DFT results

monoclinic ordered Hf<sub>0.5</sub>Zr<sub>0.5</sub>Se<sub>0.25</sub>S<sub>0.75</sub>Te (Cm) was studied in rev-vdW-DF2, where its calculated band gap equals 0.00 eV.